First-principles data

When the C–Se pair (neutral atoms, isolated) (lowest electronic state found, relative to the separated-atom limit) is calculated with scalar-relativistic r2SCAN (remark: not checked against measurements), the interaction energy (0.125 Å apart) is 9687.9 eV, the interaction energy (0.15 Å apart) is 6979.3 eV, the interaction energy (0.2 Å apart) is 3981.7 eV, the interaction energy (0.25 Å apart) is 2519.1 eV, the interaction energy (0.3 Å apart) is 1719.6 eV and the interaction energy (0.35 Å apart) is 1202.4 eV.

We ran r2SCAN+rVV10 on P42/nmc-phase Hf0.5Zr0.5O2 whose cation sites are 6.25% Gd and whose O sites are 1.56% vacant, the vacancies compensating the dopant (polar-phase (111) in-plane lattice, ε_∥ = -1%, this phase in its lowest-energy epitaxial orientation, single quasirandom Hf15Zr15Gd2O63 supercell) (remark: not checked against measurements) and found that its shortest edge of the pseudocubic cell is 5.092 Å, its middle edge of the pseudocubic cell is 5.115 Å and its longest edge of the pseudocubic cell is 5.159 Å.